Calculated properties

r2SCAN+rVV10 run on P21/c monoclinic phase of HfO₂ with Sr dopants at 3.12% of cation sites and charge-neutralizing O vacancies at 1.56% of sites, clamped to the polar phase's (001) plane at -3% biaxial strain, in its own lowest orientation, one quasi-random Hf31SrO63 cell (remark: not checked against measurements) finished: minimum pseudocubic lattice parameter = 4.872 Å, intermediate pseudocubic lattice constant = 5.086 Å, longest pseudocubic axis = 5.387 Å
ωB97M-V without VV10//ωB97X-D3(BJ) run on gaseous Al(SH)3, name: tris(sulfanyl)aluminium finished: permanent electric dipole moment = 0.05 D
HSE06 (relaxed in HSE06) run on N on O's site in amorphous Ga2O3, at an O site originally bonded to Ga at 1.86 Å, Ga at 1.94 Å, Ga at 2.05 Å, Ga at 2.08 Å (remark: a learned potential made the glass; not checked against measurements, and a related check on crystals missed; one site in one model) finished: donor ionization energy (0/+1) = 1.12 eV, transition level ε(-1/0) measured down from the CBM = 1.67 eV, transition level ε(-1/+1) measured from the VBM = 2.25 eV, transition level ε(0/+1) measured from the VBM = 2.52 eV, acceptor ionization energy (-1/0) = 1.97 eV
r2SCAN meta-GGA run on an extra Ru atom in amorphous GeSe2, charge +1, mean over cells' lowest sites (remark: a learned potential made the glass; the guest binds to a flaw of the glass in some cells; an electronic state is unsure) finished: Bader charge on the Ru atom = 0.31 e, total magnetic moment = 1 μ_B
r2SCAN meta-GGA run on MIM structure with a monoclinic HfO₂(010) dielectric, TiN(001) electrodes and 3.7 × 10¹⁴ cm⁻² of excess O, N atom (bonded to 1 H at 1.04 Å and 3 Ti at 2.15 to 2.29 Å; bonded to the added H; 2.1 Å into the electrode from the electrode's outer plane) at interstitial H (2.7 Å into the electrode from the electrode's outer plane) in a stack (remark: one small model of the interface) finished: q_Bader(N) in the ground state = -1.58 e
r2SCAN meta-GGA run on amorphous InGaZnO_x (In/Ga/Zn molar ratio 10/1/1), In atom (bonded to 5 O; 3.96 Å from the defect) at an O vacancy holding one H (charge +1; as H on metal; the missing O was bonded to 3 In; nearest metals In at 2.0 Å, In at 2.3 Å, In at 2.4 Å, In at 3.1 Å and In at 3.6 Å) (remark: such values missed their lab check, which had only other elements; a learned potential made the glass) finished: ¹¹⁵In C_Q = 101 MHz, quadrupole asymmetry parameter η = 0.45
PBE0-D3(BJ) run on gas-phase reaction WF5I → WF5 + I finished: bond-breaking enthalpy at 298 K = 171.9 kJ mol⁻¹, entropy of reaction at 298 K and 1 bar = 156 J/(mol K)
ωB97M-V/SMD//B3LYP-D4 run on aqueous-phase attack of the H₂PO₄⁻ ion that cleaves the Si–N bond of Si(NH₂)₃-N(SiH₃)₂ (a cluster representing silicon nitride), 3 further explicit waters, etchant at 1 mol/L, associative path (remark: this method missed its lab check; the change with temperature is unreliable; probably overstates the barrier, as another protonated group would leave first; ωB97M-V's Si-N barriers are far below those from measured etch rates) finished: Δ‡G at 80 °C (greatest increase from the reactants or any preceding local minimum, counting those off the path) = 51.0 kJ mol⁻¹, log10 k (Eyring, per bond, k in s⁻¹, 80 °C, 1 M etchant) = 5.3, Δ‡G at 160 °C (greatest increase from the reactants or any preceding local minimum, counting those off the path) = 67.1 kJ mol⁻¹, log10 k (Eyring, per bond, k in s⁻¹, 160 °C, 1 M etchant) = 4.9